First-principles data

Task: estimate the HSE06 result for the (100) surface of Rh7In3 (space group C2/m) (13.7 Å film).
Answer: density of states within about 0.2 eV of the Fermi level 0.626 states/eV per atom

Q: What does PBEsol give for the (010) surface of ZnGePAs (space group Cc) (3.9 Å film)?
A: The ionization potential is 5.49 eV.

Task: estimate the optB88-vdW result for orthorhombic N4 Ti2 Zr1 (space group #63).
Answer: density of states within about 0.4 eV of the Fermi level 0.096 states/eV per atom

Task: estimate the MACE-MPA-0 (machine-learned potential) result for tetragonal Cs3 O4 Ta1(100) surface (space group #121) (12.2 Å thick layer).
Answer: surface energy 0.29 J/m²

Q: What does HSE06 give for rhombohedral Cd1 Hg3 Te4(11-20) surface (space group #160) (11.5 Å thick layer)?
A: The electron affinity is 4.19 eV.

Task: estimate the r2SCAN-L result for Hf2Ti2BiSb (space group I4mm).
Answer: density of states within about 0.4 eV of the Fermi level 0.690 states/eV per atom

Task: estimate the vdW-DF-C09 result for the (100) surface of Hf2PdCu2 (space group P4/mbm) (3.4 Å film).
Answer: computed band gap 0.00 eV

Task: estimate the vdW-DF result for a neutral H interstitial in CaAu2Ge2 (space group I4/mmm) (25-atom cell, from the pure elements) (remark: doubtful: it includes the strain energy of another functional's geometry).
Answer: formation energy 0.88 eV